Calculated properties

According to PET-OMat-S (machine-learned potential), Hg<sub>3</sub>MgSe<sub>4</sub> [Pm-3m] (remark: doubtful: the cell and its end members may not have kept one structure) has an energy of mixing from MgSe and HgSe in the Fm-3m structure of 29.41 meV/atom.